Calculated properties

[r2SCAN+rVV10] pristine monoclinic HfO₂(1̄11), surface O atom (bonded to 2 Hf, and to Si of the adsorbate; 0.1 Å above the adsorbate-free surface's top heavy atom) beside reacted SiI4 (split into I3Si (on Hf and O) and I (on Hf)), coverage = 0.76/nm2 (remark: other products may be lower): distance from O to its nearest bonded Hf neighbour = 2.21 Å, longest O–Hf bond = 2.27 Å, O–Si bond length to the adsorbate = 1.60 Å